When NiPtSi₂ (space group Pmc2₁) (-1.5% biaxial strain in the (100) plane) is calculated with DFT (PBE), the volume is 13.6 Å³/atom.